Simulation summary

formula; space group; case; theory; remark; result
Ge(100)(2×1) with two H atoms per dimer (one on each Ge); -; etch step (*Ge)2(*GeH)GeH + H2(g) → (*Ge)2GeH2 + *GeH2 (H2 breaking the Ge-Ge dimer bond), simulation cell of 1.28 nm²; r2SCAN+rVV10; -; "zero-point correction to the activation barrier (from the adsorbed state) 0.03 eV; zero-point correction to the transition-state energy (relative to the separated reactants) 0.03 eV; zero-point correction to the adsorption energy before reaction 0.01 eV; zero-point correction to the reaction energy (from the separated reactants to the product) 0.13 eV"
gaseous HCOF; -; name: formyl fluoride; ωB97X-D3(BJ); -; "C-O distance 1.177 Å; C-H distance 1.097 Å; C-F distance 1.344 Å; F-C-H angle 109 degrees; F-C-O angle 123 degrees; H-C-O angle 128 degrees"
β-silicon nitride; -; Si_N defect, charge +2, spin 1/2, on the N site with 3 Si at a mean 1.73 Å, about C1 symmetry, nucleus: Si with 3 N at 1.70 to 1.72 Å and 1 Si at 2.22 Å, 2.22 Å from the atom with the most spin; PBEsol on HSE06 geometries; -; net spin on the atom (in its Voronoi cell) 0.032 electrons
GaN(10-10), with one OH on each top Ga and one H on each top N; -; "etch step *Ga + *NH2 + HF(g) → *Ga-F + NH3(g) (HF turning NH2 into NH3; once the site has reacted with 1 HF), 0.99 nm² cell"; HSE06-D3(BJ)//r2SCAN+rVV10; the saddle covers only a later part of the step; computed gap of the thin slab with its surface states (at the transition state) 3.81 eV
a-InGaZnO (In:Ga:Zn = 2:1:2); -; "In atom (with a share of the trapped electrons; neighbours O at 2.09, 2.15, 2.26 and 2.35 Å; nearest metal In at 2.81 Å; 2.55 Å from the defect) at interstitial H (charge -1; as a hydroxyl; nearest metals Zn at 2.3 Å, Zn at 2.4 Å, In at 2.5 Å, In at 2.7 Å and In at 3.3 Å)"; HSE06 ΔSCF on r2SCAN geometries; "not checked against measurements; a learned potential made the glass; metals trap two of the electrons, and in HSE06 such forms are almost never as stable as charge +1; includes a lasting rearrangement of the glass; without the cell's charged background, about 0.2 eV higher per unit of positive charge"; core-level In 3d binding-energy shift (relative to its element's mean in the defect-free film) -0.45 eV
gas-phase dissociative electron attachment e⁻ + AsH2(NMe2) → AsH(NMe2) + H⁻; -; -; B2GP-PLYP-D3(BJ)//ωB97X-D3(BJ); not checked against measurements; thermochemical threshold energy at 0 K 2.25 eV
gas-phase reaction RuO4 + SiF(OH)(OSiH3)2 → RuO3(OSiF(OSiH3)2)(OH); -; "second reactant: a molecular model of a silanol beside a fluoride; surface modeled: silica"; ωB97X-D3(BJ); -; "Hirshfeld charge on the Ru in the first reactant 1.07 e; H-O distance (reacting bond in the second reactant) 0.96 Å; H-O Mayer bond order (reacting bond in the second reactant) 0.93"
a regular Zn-O bond near the interface of amorphous SiO2 on amorphous InGaZnO4; -; 0.6 Å into the amorphous SiO2 from interface 1, total charge 0, reaction: among the atoms of Zn-O + NH3, a step that breaks In-O, In-O, Zn-O, Zn-O, Zn-O, Si-N and N-H and forms In-O, Zn-N, Zn-O, Zn-N and O-H; r2SCAN; "one path at one site in one model; may include a change elsewhere in the stack; not checked against measurements"; "energy of the initial state relative to the neutral site alone and NH3 in the gas -0.69 eV; energy of the final state relative to the neutral site alone and NH3 in the gas 1.66 eV"
the gas-phase ion-pair formation e⁻ + [ZnBr2]2 → ZnBr2⁺ + ZnBr2⁻ + e⁻; -; -; B2GP-PLYP-D3(BJ)//ωB97X-D3(BJ); not checked against measurements; thermochemical threshold energy at 0 K 10.50 eV
the gas-phase reaction GeBr4 + NH3 → GeBr3(NH2) + HBr; -; -; transition-state theory on r2SCAN-D4//PBE0-D3(BJ); "not checked against measurements; the barrier from the reactants' complex may be much higher"; "log10 of the rate per molecule in s⁻¹ under 100 Pa of the co-reactant (200 °C) -4.1; log10 of the rate per molecule in s⁻¹ under 100 Pa of the co-reactant (300 °C) -3.0; log10 of the rate per molecule in s⁻¹ under 100 Pa of the co-reactant (400 °C) -2.1"
SiH2Cl2(a) → SiH2Cl(a) + Cl(a) on CoSi(100)-Co/Si; -; -; optB88-vdW//rev-vdW-DF2; not checked against measurements; reaction energy (each species adsorbed separately) -0.08 eV
an O vacancy with added NH near the interface of amorphous HfO2 on amorphous In2O3; -; 0.0 Å into the amorphous HfO2 from interface 1; HSE06; "one site in one model; a metastable level; the glass itself may hold the carrier; this method missed its lab check"; transition level above valence band of amorphous In2O3 (+1/0) 0.81 eV
gaseous MoHCl2⁺; -; triplet, cation of: dichlorohydridomolybdenum; ωB97X-D3(BJ); -; zero-point energy 0.240 eV
reaction (Cp)* → CHCHCHCHCH* on Ni/Si-terminated NiSi(111); -; -; optB88-vdW//rev-vdW-DF2; the same calculation in rev-vdW-DF2 missed its lab check; activation barrier from the adsorbed reactant 1.65 eV
TaRhTe4; Pmn21; r2SCAN structure, axes a < b < c; PBEsol; without dispersion, so weakly bound layers or chains may lie too far apart; "ballistic conductance per area (across the (001) plane) 0.0328 ×10¹⁵ S/m²; ballistic conductance per area (across the (100) plane) 0.0757 ×10¹⁵ S/m²; ballistic conductance per area (across the (010) plane) 0.0320 ×10¹⁵ S/m²; ballistic conductance per area (across the (110) plane) 0.0731 ×10¹⁵ S/m²; ballistic conductance per area (across the (101) plane) 0.0743 ×10¹⁵ S/m²; ballistic conductance per area (across the (011) plane) 0.0349 ×10¹⁵ S/m²"
m-zirconium dioxide; -; In_Zr defect, q = -1, defect density 1×10²⁰ cm⁻³, without phonon-carrier scattering; r2SCAN + T-matrix and Boltzmann transport; "this method missed its lab check on dopants that give free carriers; the defect's scattering is probably a little low; the host's anharmonic force constants fit less well than usual"; "mean phonon-defect scattering rate from the force-constant change alone (1.5 THz) 0.70 ns⁻¹; mean phonon-defect scattering rate from the force-constant change alone (2 THz) 2.2 ns⁻¹; mean phonon-defect scattering rate from the force-constant change alone (3 THz) 15 ns⁻¹; mean phonon-defect scattering rate from the force-constant change alone (4 THz) 27 ns⁻¹; mean phonon-defect scattering rate from the force-constant change alone (6 THz) 26 ns⁻¹; mean phonon-defect scattering rate from the force-constant change alone (8 THz) 46 ns⁻¹"